Simulation summary

crystal, system, functional, remark, result
3C-SiC, "substitutional Sr impurity at the Si site, defect density 1e20 cm-3, +2 charge state, 2 unpaired spins, 300 K, BTE-RTA, electron-phonon scattering not included", PBEsol (partly with r²SCAN force constants) + T-matrix and Boltzmann transport, "the same calculation in r2SCAN missed its lab check on dopants that give free carriers; the defect's scattering is probably a little low; leaves out scattering by the defect's spin or reorientation; may not be converged in the phonon mesh; from a small supercell, whose images affect the defect strongly", frequency below which phonons carry 50% of the heat 6.4 THz; phonon mean free path at 50% cumulative thermal conductivity 91 nm
the reaction SiHF2* → SiF2* + H* on Mo(321), -, rev-vdW-DF2, -, "length of the breaking Si-H bond in the transition state 2.08 Å; absolute value of the transition-state imaginary frequency, frozen slab 617 cm⁻¹; Q_ads^TS (Bader, net) -0.81 e; ZPVE correction to the forward barrier height -0.07 eV"
cobalt adatom on aluminum (111), -, transition-state theory on RPBE with r²SCAN+rVV10's prefactor, the same calculation in r2SCAN+rVV10 missed its lab check on barriers; functionals disagree on its spin, single-path hopping rate in the most favorable direction at 25 °C 6.7e+09 s⁻¹; single-path hopping rate in the most favorable direction at 100 °C 2.4e+10 s⁻¹; single-path hopping rate in the most favorable direction at 250 °C 1e+11 s⁻¹
gas-phase reaction SiH3(NHEt) → SiH3(NH2) + C2H4, -, ωB97M-V//PBE0-D3(BJ), not checked against measurements, enthalpy change of the reaction at 298 K 65.9 kJ mol⁻¹; Gibbs free energy of reaction at 298 K and 1 bar 21 kJ mol⁻¹; Gibbs free energy of reaction at 500 K and 1 bar -10 kJ mol⁻¹; Gibbs free energy of reaction at 700 K and 1 bar -42 kJ mol⁻¹